Simulation summary

Calculations on solid Ga(C6H15Sb)(tBu)3 (C6H15Sb has SMILES C[CH2][Sb]([CH2]C)[CH2]C) (4 formula units per primitive cell of the P21/c molecular crystal) with rev-vdW-DF2 yield a mean Ga-C bond length of 2.057 Å, a mean Ga-Sb bond length of 2.833 Å, a shortest non-bonded C...H distance between molecules of 2.78 Å, a smallest intermolecular H–H separation of 2.24 Å and a smallest intermolecular C–C separation of 3.72 Å.